## ZnB₂C₈N₈, neutral vacancy on the C sublattice (VC) (site 1 of 2) in a sheet, 19 atoms per supercell
r²SCAN results
remark: doubtful: two programs disagree under PBEsol
maximum local spin moment: 1.272 μB